Simulation summary

When CuCd(SeO3)2 (P21/c, No. 14) is calculated with r2SCAN+rVV10, the energy of cohesion is 3.79 eV atom⁻¹.

We ran r2SCAN on orthorhombic NiSi (Pnma, No. 62) and found that its energy of cohesion is 5.12 eV atom⁻¹.

We ran r2SCAN+rVV10 on K2Zn(CN)4 (Fd-3m) and found that its energy of cohesion is 5.06 eV atom⁻¹.

We ran r2SCAN on Cs2Ba3(P2O7)2 (P212121, No. 19) and found that its energy of cohesion is 5.49 eV atom⁻¹.

We ran r2SCAN on beta-GeS2 (P21/c) and found that its energy of cohesion is 3.66 eV atom⁻¹. In the lab, GeS2 (phase not stated) shows a cohesive energy of 3.63 eV per atom (heats of formation).

We ran r2SCAN on K3Cr2P3S12 (P21/c) and found that its energy of cohesion is 3.66 eV atom⁻¹.

We ran RPA on YNiAl (P-62m) (on the r2SCAN structure) and found that its energy of cohesion is 4.54 eV atom⁻¹.

When EuMg2Sb2 (P-3m1, No. 164) is calculated with r2SCAN, the energy of cohesion is 3.06 eV atom⁻¹.